Calculated properties

Within r2SCAN+rVV10, BiLu$_{3}$S$_{6}$ (No. 12) is found to have a computed band gap E$_{g}$ of 2.18 eV.

Ba$_{7}$HgO$_{28}$Sr$_{6}$ (No. 2) was studied in DD-r2SCANH with spin-orbit coupling, where its computed band gap E$_{g}$ equals 4.64 eV.

LiAlO2 (Fd-3m) was studied in DD-r2SCANH, where its computed band gap E$_{g}$ equals 10.53 eV.

CsMnSe$_{2}$ (No. 180) was studied in HSE06, where its computed band gap E$_{g}$ equals 0.60 eV.

O$_{12}$SnV$_{4}$ (No. 148) was studied in HSE06, where its computed band gap E$_{g}$ equals 3.31 eV.

Cd$_{3}$ClHS$_{3}$ (No. 31) was studied in r2SCAN+rVV10, where its computed band gap E$_{g}$ equals 2.20 eV.

MnPd$_{15}$S$_{16}$ (No. 12) was studied in r2SCAN, where its computed band gap E$_{g}$ equals 0.00 eV.

Within r2SCANh, RbCa8Ga9Ta2WSi6O42 (C2) is found to have a computed band gap E$_{g}$ of 4.68 eV.

BaIn$_{2}$S$_{4}$Se$_{2}$Si (No. 144) was studied in evGW0, where its computed band gap E$_{g}$ equals 3.59 eV.

Within HSE06, sodium gallate (No. 33) is found to have a computed band gap E$_{g}$ of 4.65 eV.

Cd$_{8}$Mg$_{27}$PoTe$_{36}$ (No. 6) was studied in HSEsol, where its computed band gap E$_{g}$ equals 1.75 eV.

Within LDA, MgS$_{10}$Sc$_{8}$Si (No. 2) is found to have a computed band gap E$_{g}$ of 0.00 eV.

Within PBEsol, InLaNi (No. 62) is found to have a computed band gap E$_{g}$ of 0.00 eV.

AlBLa$_{2}$N$_{4}$ (No. 82) was studied in HSE06, where its computed band gap E$_{g}$ equals 2.43 eV.

Within G0W0 with spin-orbit coupling, Li3Ga3As4O12 (P21212) is found to have a computed band gap E$_{g}$ of 6.09 eV.

Within HSE06, Ca$_{2}$GeI$_{2}$Sr (No. 12) is found to have a computed band gap E$_{g}$ of 0.28 eV.